Relaxed structures from a DFT study of interstitial O near the interface of HfO2 on Si(001)

They can include metastable forms and reference structures, such as a clean host or a free molecule. Learned potentials proposed many of the starting structures, and made any amorphous part.

A periodic cell (H8Hf78O181Si208, charge -2), relaxed in HSE06:
475
Lattice="10.8885 10.8885 0 -10.8885 10.8885 0 -0.3885 -0.5417 31.6355" pbc="T T T"
O 6.554 9.62 0.073
O 1.398 9.416 0.183
O 1.429 20.339 0.205
O 1.251 4.196 0.306
Si -3.109 14.174 0.325
O 1.212 15.055 0.332
Si -3.242 8.391 0.35
Si 7.684 8.416 0.442
Si 0.18 10.491 0.416
Si -5.47 10.76 0.39
Si 0.212 21.412 0.429
Si 5.464 10.782 0.546
Si 2.443 3.095 0.579
Si 2.402 13.965 0.571
Si 0.068 16.193 0.628
Si 0.015 5.214 0.661
Si 2.448 8.273 0.703
Si -4.894 15.849 0.65
Si 5.818 15.884 0.669
Si 2.498 19.217 0.734
Si 7.475 14.112 0.75
Si -4.139 12.358 1.61
Si 1.262 1.359 1.716
Si -1.542 9.478 1.683
Si 9.396 9.503 1.723
Si 1.232 12.227 1.701
Si -1.551 4.058 1.941
Si 4.096 4.129 1.87
Si -4.182 6.805 1.861
Si 6.734 6.804 1.897
Si 3.976 9.545 1.91
Si -6.876 9.606 1.921
Si 6.622 12.284 1.936
Si -1.517 15.023 1.901
Si 4.006 14.995 1.925
Si 1.192 6.779 1.958
Si 1.241 17.712 1.958
Si -2.847 10.932 3.04
Si -0.133 13.578 3.133
Si -0.131 2.639 3.173
Si 2.668 5.455 3.227
Si 5.327 8.143 3.232
Si -5.555 8.161 3.226
Si -0.227 8.167 3.194
Si 2.569 10.934 3.187
Si 8.092 10.896 3.154
Si -8.288 10.965 3.206
Si -5.519 13.557 3.165
Si -0.187 19.07 3.216
Si -2.822 5.503 3.286
Si 5.254 13.589 3.317
Si -2.78 16.399 3.297
Si 2.642 16.363 3.265
Si 1.256 4.053 4.508
Si 1.181 9.545 4.515
Si 6.71 9.536 4.529
Si -9.675 9.56 4.53
Si -4.162 9.563 4.492
Si -1.499 12.234 4.497
Si 1.243 14.937 4.525
Si -4.202 14.974 4.537
Si -4.226 4.101 4.59
Si -6.926 6.836 4.618
Si -1.477 6.827 4.646
Si 3.952 6.823 4.614
Si 3.9 12.232 4.636
Si 9.412 12.218 4.578
Si -6.903 12.27 4.574
Si -1.459 17.73 4.656
Si -0.132 -0.014 5.945
Si -2.852 2.713 5.914
Si 2.601 2.728 5.919
Si -0.09 5.418 5.91
Si 5.315 5.425 5.927
Si -8.326 8.191 5.92
Si -2.863 8.209 5.929
Si 2.546 8.184 5.907
Si 8.033 8.198 5.95
Si -5.551 10.872 5.894
Si -0.168 10.888 5.901
Si 5.323 10.864 5.912
Si -2.849 13.597 5.885
Si -0.09 16.311 5.92
Si -5.582 5.451 5.963
Si 2.56 13.619 5.958
Si -1.486 14.956 7.248
Si 1.232 1.364 7.269
Si -1.479 4.073 7.258
Si 3.943 4.084 7.3
Si -4.215 6.833 7.281
Si 1.231 6.794 7.294
Si 6.669 6.809 7.269
Si -6.933 9.528 7.257
Si -1.502 9.536 7.301
Si 3.938 9.515 7.259
Si 9.389 9.531 7.32
Si -4.21 12.241 7.269
Si 1.189 12.244 7.273
Si 6.667 12.238 7.283
Si 3.937 14.97 7.313
Si 1.238 17.683 7.298
Si -0.135 2.716 8.631
Si -2.842 5.449 8.6
Si -0.152 8.15 8.647
Si 5.282 8.144 8.626
Si -5.603 8.159 8.637
Si -8.298 10.882 8.609
Si 2.573 10.88 8.601
Si -5.583 13.589 8.642
Si -0.154 13.605 8.637
Si -2.846 16.327 8.596
Si 2.585 5.437 8.673
Si -2.874 10.883 8.664
Si 8.015 10.882 8.671
Si 5.302 13.591 8.653
Si 2.583 16.326 8.683
Si -0.147 19.031 8.656
Si -1.496 1.369 9.998
Si -4.204 4.1 9.959
Si 1.207 4.061 10.02
Si -6.929 6.795 10.027
Si -1.509 6.775 10.008
Si 3.958 6.793 10.024
Si -9.649 9.518 9.972
Si -4.262 9.512 10.01
Si 1.235 9.519 9.972
Si 6.622 9.502 10.003
Si -6.971 12.227 9.994
Si 3.906 12.223 9.991
Si -1.504 12.256 10.002
Si 1.2 14.947 10.021
Si -4.205 14.985 9.957
Si -1.512 17.655 10.007
Si -0.116 -0.003 11.324
Si -2.853 2.761 11.329
Si -2.924 8.101 11.345
Si 7.961 8.095 11.343
Si 2.577 8.163 11.35
Si -0.117 10.889 11.324
Si -2.855 13.65 11.332
Si 2.561 2.683 11.378
Si -5.567 5.405 11.365
Si -0.15 5.42 11.389
Si 5.323 5.404 11.362
Si -8.311 8.161 11.354
Si -5.643 10.865 11.371
Si 5.241 10.859 11.363
Si 2.556 13.57 11.379
Si -0.154 16.306 11.394
Si -1.519 9.501 12.573
Si 9.366 9.496 12.572
Si -4.288 12.326 12.611
Si 6.596 12.32 12.606
Si 3.953 4.036 12.703
Si 1.256 6.777 12.705
Si 3.948 14.923 12.704
Si 1.253 17.664 12.709
Si 1.206 1.329 12.773
Si -1.512 4.068 12.775
Si -4.248 6.738 12.787
Si 6.64 6.735 12.79
Si -6.994 9.494 12.771
Si 3.894 9.493 12.773
Si 1.204 12.219 12.778
Si -1.515 14.955 12.781
Si -2.893 10.934 13.796
Si 7.989 10.928 13.796
Si -0.19 8.148 13.941
Si -0.194 19.034 13.945
Si -0.125 2.724 14.147
Si 2.651 5.41 14.07
Si -5.661 8.088 14.12
Si 5.225 8.083 14.124
Si -5.606 13.586 14.112
Si 5.275 13.58 14.113
Si 2.645 16.295 14.077
Si -2.884 5.374 14.187
Si -8.343 10.857 14.174
Si 2.547 10.858 14.177
Si -0.126 13.615 14.155
Si -2.887 16.26 14.197
Si -4.208 9.597 15.135
Si 6.674 9.593 15.143
Si -1.644 1.316 15.284
Si -1.643 12.208 15.29
Si -1.418 6.772 15.391
Si -9.772 9.42 15.413
Si 1.123 9.417 15.411
Si -1.418 17.657 15.402
Si 1.308 4.093 15.483
Si -6.92 12.192 15.526
Si 3.96 12.192 15.544
Si 1.3 14.984 15.503
Si -4.294 4.027 15.575
Si -6.966 6.722 15.602
Si 3.926 6.712 15.61
Si -4.296 14.914 15.591
Si -2.784 8.345 16.421
Si 8.101 8.339 16.427
Si -0.562 10.593 16.549
Si 1.989 7.609 16.629
Si 10.316 10.591 16.557
Si 1.984 18.5 16.628
Si 0.332 5.858 16.697
Si -5.347 10.871 16.73
Si 5.539 10.869 16.743
Si 0.327 16.748 16.726
Si -3.213 13.176 16.764
Si 7.674 13.177 16.752
Si 2.895 2.945 16.851
Si 2.896 13.846 16.875
Si 5.122 5.187 17.099
Si 5.13 16.088 17.074
O -1.71 9.48 17.182
O 9.167 9.477 17.191
O 6.978 7.649 17.33
O -3.918 7.658 17.313
O -4.261 11.994 17.291
O 6.625 12.001 17.286
O 4.006 4.002 17.516
O 4.014 14.911 17.512
H -2.521 2.826 17.947
O -5.907 9.896 17.937
O -0.311 0.4 18.019
H 2.201 8.036 18.029
O 4.99 9.904 17.961
O -0.29 11.289 18.013
H -2.519 13.71 17.959
H 2.201 18.936 18.024
O 2.287 2.252 18.188
O -0.039 5.401 18.198
O -0.032 16.3 18.233
O 2.33 13.21 18.267
O -5.176 5.749 18.498
O 5.698 5.748 18.523
Hf -4.933 7.99 19.027
Hf 5.973 7.969 19.05
Hf -1.65 10.205 19.302
Hf 9.219 10.205 19.31
O 7.714 8.947 19.428
O -3.169 8.961 19.392
Hf 1.002 1.383 19.456
O -9.23 10.279 19.537
O 1.673 10.281 19.548
Hf 0.998 12.271 19.468
O -7.008 7.875 19.576
O 3.911 7.874 19.589
Hf -7.227 9.982 19.705
Hf 3.674 9.984 19.729
O -0.309 2.826 19.774
O -2.328 6.125 19.836
O -0.32 13.701 19.795
Hf -0.794 4.838 19.948
O 8.056 11.743 19.872
O -2.79 11.758 19.876
O -6.525 11.922 19.94
O 4.299 11.942 19.946
O -2.296 17.003 19.909
O -4.883 13.893 20.047
Hf -0.76 15.721 20.003
O 5.931 13.882 20.061
O -0.78 8.725 20.314
Hf -6.886 14.019 20.324
Hf 3.898 14.052 20.261
O -0.804 19.62 20.346
Hf -4.086 4.937 20.438
O 2.526 4.52 20.519
O 2.431 15.444 20.518
Hf -4.037 15.809 20.509
O -2.404 3.746 20.611
O -5.403 9.673 20.59
O 5.484 9.722 20.632
O -4.383 7.103 20.71
O 6.515 7.088 20.748
O -2.358 14.641 20.717
O -0.418 0.366 20.754
O -0.394 11.242 20.769
Hf -4.615 11.682 20.776
Hf 6.219 11.774 20.775
O 4.775 15.933 21.047
O 4.842 5.02 21.128
O -8.766 12.85 21.056
O 2.066 12.855 21.084
Hf 3.358 6.593 21.168
Hf -2.521 7.82 21.154
Hf 3.291 17.491 21.162
Hf -2.531 18.733 21.22
Hf -1.694 1.984 21.355
Hf -1.667 12.856 21.415
O 0.348 5.268 21.505
Hf -10.054 9.549 21.485
Hf 0.854 9.569 21.497
O 1.534 7.632 21.584
O -7.947 10.029 21.618
O 0.305 16.151 21.616
O 1.486 18.511 21.621
O 2.937 10.072 21.652
O -3.286 9.896 21.867
O 7.598 9.852 21.931
O -3.593 12.753 22.185
O 7.318 12.783 22.167
Hf 1.629 3.8 22.282
O -6.467 7.624 22.324
O 4.416 7.672 22.34
O -6.752 13.684 22.322
O 3.982 13.785 22.275
O -1.74 6.34 22.395
Hf 1.637 14.703 22.351
O -0.251 2.809 22.532
O -4.003 4.976 22.454
O -3.975 15.817 22.548
O -1.774 17.267 22.492
O -5.677 11.259 22.645
O -0.231 13.695 22.59
O 5.215 11.372 22.65
Hf -5.195 9.067 22.766
Hf 5.674 9.124 22.802
Hf -7.738 11.69 22.776
Hf 3.158 11.76 22.776
O 3.053 5.4 22.947
O -0.682 8.729 22.861
O -0.707 19.63 22.918
Hf 0.159 6.754 22.991
O 2.986 16.33 22.972
Hf 0.134 17.631 23.097
O -3.456 7.946 23.202
O -9.81 10.674 23.193
Hf 5 15.446 23.232
O 7.379 7.961 23.306
O 1.084 10.659 23.279
O -1.601 11.614 23.349
Hf -5.844 15.375 23.301
O 9.222 11.613 23.389
O 2.014 2.248 23.655
Hf -2.272 9.753 23.705
O 2.006 13.149 23.729
Hf 8.597 9.729 23.782
O 0.854 5.016 24.027
Hf -3.043 5.983 24.007
Hf 0.181 1.453 24.06
Hf -4.227 12.32 24.058
Hf 6.741 12.382 24.081
Hf -3.064 16.9 24.079
Hf 0.192 12.38 24.16
O 0.822 15.916 24.173
O 1.633 7.7 24.35
O 6.038 14.154 24.271
O -4.192 10.306 24.417
O 1.602 18.582 24.395
O -5.126 5.992 24.501
O 5.674 6.003 24.533
O 6.608 10.36 24.465
O -7.672 10.57 24.507
O 3.29 10.663 24.523
O -4.716 14.17 24.497
O -5.922 8.599 24.738
O -0.961 6.615 24.818
O 4.913 8.613 24.782
Hf 2.606 5.948 24.942
O -0.983 17.522 24.939
Hf 2.56 16.833 25.042
O 3.644 4.17 25.085
O 3.692 15.135 25.115
O -2.359 4.383 25.189
O -2.315 15.306 25.214
Hf -9.312 9.51 25.344
Hf 1.641 9.571 25.26
O 0.211 2.82 25.513
O -5.898 12.211 25.477
Hf -0.41 4.752 25.746
O -2.007 9.589 25.688
O -2.952 12.329 25.666
O 5.088 12.322 25.658
O 7.971 12.35 25.731
O 0.222 13.742 25.659
O -3.23 7.049 25.802
O 8.79 9.52 25.75
O -10.239 11.254 25.764
O 0.696 11.262 25.826
Hf -6.198 10.252 25.905
Hf 4.788 10.339 25.914
O -3.305 17.873 25.922
Hf -0.415 15.677 25.991
Hf -5.209 7.253 26.078
Hf 5.608 7.278 26.126
O -7.197 6.867 26.438
O 1.363 5.597 26.505
O 3.589 6.802 26.509
Hf -6.666 13.784 26.462
Hf -1.479 7.734 26.555
Hf 4.282 13.954 26.566
Hf -3.288 14.153 26.632
O 0.352 8.656 26.724
O 1.42 16.579 26.711
Hf -1.528 18.526 26.704
Hf -3.091 3.183 26.836
O -7.899 9.445 26.791
O 3.043 9.479 26.774
O 0.264 19.578 26.773
O -4.878 4.095 26.878
O -5.163 15.043 26.858
O -4.702 9.175 27.036
O 6.179 9.184 27.071
O -1.119 3.356 27.327
Hf -2.916 10.722 27.256
Hf 8.001 10.666 27.342
Hf 0.407 1.777 27.351
O 2.355 2.68 27.351
Hf 0.411 12.712 27.442
O 2.457 13.498 27.419
O -1.371 14.08 27.409
O -1.03 5.949 27.493
O -1.112 16.749 27.605
O -1.085 0.434 27.876
O -6.5 11.197 27.887
O -1.124 11.33 27.888
O -3.933 12.53 27.854
O 4.486 11.166 27.979
O 7.163 12.508 28.04
Hf 2.174 6.61 28.08
O -4.743 6.691 28.092
O 5.951 6.747 28.151
O -2.017 8.855 28.189
O 3.828 15.857 28.178
Hf 2.532 17.555 28.223
O 8.877 8.86 28.279
O -9.478 11.075 28.534
O 1.369 11.077 28.601
O -3.338 15.209 28.57
O 3.514 5.26 28.7
Hf -0.132 9.687 28.707
Hf 3.062 9.902 28.742
O -6.327 13.796 28.706
Hf -0.083 20.56 28.726
O -3.05 4.252 28.762
Hf -5.027 4.823 28.843
Hf -7.801 9.922 28.843
Hf -5.277 15.758 28.827
O 4.827 13.752 28.851
Hf -0.899 4.574 29.027
O 1.602 8.413 28.973
O -9.266 8.461 29.012
O 0.465 14.016 29.048
O 0.419 2.909 29.127
O -6.613 8.272 29.105
O -4 10.412 29.144
Hf 2.37 3.565 29.191
O 1.088 5.316 29.173
Hf -4.591 8.445 29.155
Hf 6.331 8.455 29.236
O 6.96 10.377 29.209
Hf -5.253 12.053 29.237
Hf 2.496 14.524 29.223
Hf 5.67 11.985 29.312
O 4.379 8.59 29.427
Hf -1.481 14.948 29.357
O 1.85 16.366 29.583
O -3.411 7.365 30.459
O -0.697 10.193 30.538
O 7.476 7.384 30.55
O 10.233 10.254 30.557
O -6.504 10.726 30.567
O -2.43 13.738 30.678
O -5.64 4.897 30.752
O 4.605 11.022 30.824
H -4.709 13.115 30.82
O -8.161 13.262 30.752
O 2.732 13.273 30.768
O -5.553 15.817 30.771
O -1.121 5.094 30.937
H 7.34 13.164 30.938
O -0.934 16.152 30.856
H 2.701 7.054 31.182
H 2.799 18.029 31.233
O -4.825 8.987 31.544
